compound	symmetry	case	method	remark	result
a free-standing (001) film of 6 cation layers cut from tetragonal (P42/nmc) ZrO2	-	indexed on a 3.6 × 3.6 × 5.2 Å cell, with 2 NH3 taken up on each face per 26 Å² cell	r²SCAN+rVV10	not checked against measurements; the bare film is only metastable; it may have no barrier to the lower form; only metastable	binding energy per adsorbed NH3 relative to the pristine film (negative for favorable binding) -0.960 eV
Si3N4 on polar Al0.25Ga0.75N surfaces	-	N vacancy (charge 0; spin moment 1 μB; 3.7 Å into the amorphous Si3N4 from the interface at the N face (000-1) of Al0.25Ga0.75N; nearest its centre are Si at 1.1 Å, Si at 2.2 Å and Si at 2.3 Å) in a stack	PBEsol on HSE06 geometries	atoms' shifts narrowly missed their lab check; one small model of the interface; the carrier is trapped on other atoms nearby	defect-induced N 1s BE shift in the initial-state approximation (one atom, 3.4 Å from the defect center) -0.50 eV; defect-induced N 1s core-level binding energy shift (initial-state approximation, single atom at 3.5 Å from the defect centre, lower-valued of 2 groups there) -0.46 eV; initial-state N 1s core-level shift (CLS) in binding energy due to the defect for a single atom at 3.5 Å from its centre (higher in value of 2 inequivalent sites there) -0.22 eV; defect-induced Si 2p BE shift in the initial-state approximation (one atom, 3.6 Å from the defect center) -0.21 eV
low-density non-crystalline InGaZnO4 (mass density 5.24 g/cm³)	-	O atom (neighbours Ga at 1.75 Å (which has 4 O), Zn at 1.90 Å (4 O), In at 2.16 Å (4 O); 3.3 Å from the defect) at an O vacancy with one H 2.5 Å away (charge -1; as H on metal; the missing O was bonded to 2 In and 2 Zn; the metals nearest to the vacant site are In at 1.7 Å, Zn at 1.8 Å, In at 2.1 Å, Zn at 2.3 Å and Ga at 3.4 Å)	HSE06 on r²SCAN geometries	such values missed their lab check; a learned potential made the glass; it may ionize in a larger cell; metals trap two of the electrons, and in HSE06 such forms are almost never as stable as charge +1	¹⁷O NMR quadrupolar coupling parameter C_Q 4.84 MHz; EFG tensor asymmetry 0.62
Si(110), with one F on each top Si atom	-	etch step H(g) → H (on the site's own Si), with none of the surface's bonds parted (the first reaction of H• near the Si-Si chain bond of (*Si)(*SiF)2SiF), 1.25 nm² cell	r²SCAN+rVV10	this method missed its lab check on barriers; another bond may react more easily; no saddle was found; semilocal DFT tends to lower or remove radicals' barriers	activation energy relative to the start of the reaction path 0.00 eV
[Co(HSO4)(H2O)5]2+ = [Co(SO4)(H2O)5]+ + H+ (aqueous)	-	ligand, in any protonation state: sulfate	ωB97M-V/C-PCM//B3LYP-D4 with no outer waters and a literature proton hydration energy	the same calculation in ωB97M-V/SMD missed its lab check	acid ionization constant (pK_a) at 25 °C -15.5
an O vacancy with added H and F near the interface of GeO2 on Ge(001)	-	0.4 Å into the amorphous GeO2 from interface 1	HSE06	one site in one model; not checked against measurements	passivation energy relative to free H and F atoms (positive for binding), charge state +2 unchanged 7.55 eV; passivation energy relative to free H and F atoms (positive for binding), charge state +1 unchanged 6.35 eV; passivation energy relative to free H and F atoms (positive for binding), charge state 0 unchanged 6.92 eV; binding energy (positive if bound) relative to a free H atom and a free F atom (Fermi level at the VBM of Ge) 6.96 eV; binding energy (positive if bound) relative to a free H atom and a free F atom (Fermi level at mid-gap of Ge) 6.92 eV; binding energy (positive if bound) relative to a free H atom and a free F atom (Fermi level at the CBM of Ge) 6.92 eV
hexagonal La2O3	P-3m1	F on O's site next to Ge on La's site, charge +1, spin 1/2, on the O site with 6 La at a mean 2.73 Å, about Cs symmetry, nucleus: La with 6 O at 2.33 to 2.69 Å and 1 F at 2.69 Å, 3.97 Å from the atom with the most spin, mean of 2 alike	HSE06	this charge is never the stable one; the isotropic part lacks core polarization	isotropic HFCC for lanthanum-139 15.1 MHz; anisotropic ¹³⁹La hyperfine coupling constant b (A∥ = a + 2b) 1.70 MHz
SiH3N(CH3)2* → N(CH3)2* + SiH3* step on Si-terminated tetragonal-phase MoSi2(112) at an Cl pre-coverage of 8.1 nm⁻²	-	slab area 1.24 × 10⁻¹⁴ cm² per cell	harmonic transition-state theory on optB88-vdW//rev-vdW-DF2	the same calculation in rev-vdW-DF2 missed its lab check on clean surfaces' barriers; the surface itself rearranges; the layer has a lower arrangement that the search missed; the layer rearranges into a higher form than its reference, and a lower one may exist; may include a further rebuilding of the surface; may be too fast, as any rise to the separated fragments isn't counted	log10 of the forward rate coefficient in s⁻¹ at 200 °C -25.5; log10 of the forward rate coefficient in s⁻¹ at 300 °C -19.2; log10 of the forward rate coefficient in s⁻¹ at 400 °C -14.8
wurtzite ZnO	P63mc	Cu on Zn's site next to N on O's site, charge +3, spin 1/2, about Cs symmetry, nucleus: O with 1 Cu at 1.81 Å and 3 Zn at 1.96 to 2.02 Å, 2.84 Å from the atom with the most spin, mean of 2 alike	r²SCAN on HSE06 geometries	may be spin-contaminated; in a test radical the isotropic part was over 25% off the all-electron value	¹⁷O hyperfine coupling (A_xx + A_yy + A_zz)/3 -0.45 MHz; uniaxial hyperfine constant b of the oxygen-17 nucleus (A∥ = a + 2b) 4.59 MHz
H at the Σ9 (114)[1-10] symmetric tilt grain boundary in bcc W	-	1.17 solute atoms per nm²	r2SCAN	this method missed its lab check	segregation energy at the most favorable segregation site, referenced to the lowest-energy bulk W site (negative means segregation is favorable) -1.07 eV
corundum (aluminum oxide)	-	Y–O complex (Y_Al–O_i), charge state +2, total spin 1, approximate point group C1	DD-PBE0 on HSE06 geometries	-	total aluminum spin population -0.02 electrons; total oxygen spin population 2.01 electrons; total yttrium spin population 0.00 electrons
zinc-blende aluminum arsenide	-	Cr incorporated on the Al sublattice, N↑ − N↓ equivalent to 2 μB at q = +1 and 3 μB at q = 0	DD-r²SCAN	may be a broken-symmetry spin state; such values missed their lab check	PL FWHM (0 K, electron capture, initial charge +1) 0.15 eV; emission FWHM at 0 K for hole capture in charge state 0 0.14 eV
clean MgO(100) surface	-	Co atom (bonded to 7 C) of intact adsorbed CoCp(CO)2, at a coverage of 0.71/nm²	r²SCAN+rVV10	-	distance from Co to its nearest bonded C neighbour 1.71 Å; maximum Co–C bond length 2.09 Å; z coordinate relative to the highest non-hydrogen atom of the slab without adsorbate 3.4 Å
zirconium disilicide (ZrSi2)	Cmcm	C49 (axes c < a < b), relaxed uniaxial tension in the [001] direction	r2SCAN	past the first instability in r2SCAN	lateral strain ε_lat parallel to [100] at 10% axial extension -2.0 %; lateral strain ε_lat parallel to [100] at 12.5% axial extension -2.5 %; lateral strain ε_lat parallel to [100] at 15% axial extension -3.0 %; lateral strain ε_lat parallel to [100] at 17.5% axial extension -3.1 %; lateral strain ε_lat parallel to [100] at 20% axial extension -3.8 %; lateral strain ε_lat parallel to [100] at 22.5% axial extension -4.3 %
monoclinic hafnia	-	La–Y complex (La_Hf–Y_Hf), charge -1, spin 1/2, about C1 symmetry, nucleus: Hf with 7 O at 2.03 to 2.30 Å, 4.0 Å from the atom with the most spin	DD-PBE0 on HSE06 geometries	this charge is never the stable one	spin density integrated over the atom's Voronoi cell 0.006 electrons
(0001) surface of β-Si3N4 bearing 6.0 NH2 and 6.0 NH per square nanometer	-	band of the bend of CH bonded to two C (mixed with the skeletal bend at C bonded to two C and Si; the 8th highest in wavenumber of 9 such; one mode per cell) at the reacting site after the step N-H* + SiPh(OMe)3 → N-SiPh(OMe)2* + MeOH, computational cell 1.5 nm² in area	r²SCAN+rVV10	the product may have lower forms	contribution of the assigned motion to the band 40 %